Computed values

chalcopyrite-type CuPN<sub>2</sub>, p-type conduction by HSE06 + SOC -> Seebeck coefficient S at room temperature and doping concentration 1e+18 cm⁻³ 742 uV/K, Seebeck coefficient S at room temperature and doping concentration 1e+19 cm⁻³ 544 uV/K, Seebeck coefficient S at room temperature and doping concentration 1e+20 cm⁻³ 349 uV/K, Seebeck coefficient S at room temperature and doping concentration 1e+21 cm⁻³ 172 uV/K
Ca<sub>3</sub>F<sub>7</sub> in No. 12 by r2SCAN -> phonon free energy at 50 K 45 meV/atom, phonon free energy at 100 K 43 meV/atom, phonon free energy at 200 K 31 meV/atom, phonon free energy at 298 K 9 meV/atom, phonon free energy at 600 K -97 meV/atom, phonon free energy at 1000 K -297 meV/atom
MnSnO<sub>4</sub> in No. 119, at 300 K by r2SCAN+U -> phonon frequency at which cumulative κ<sub>lat</sub> reaches 50% of the total 90 cm⁻¹, phonon frequency at which cumulative κ<sub>lat</sub> reaches 90% of the total 241 cm⁻¹
titanium niobium oxide in No. 8 by r2SCAN -> NN Ti–O separation 1.74 Å, NN Nb–O separation 1.76 Å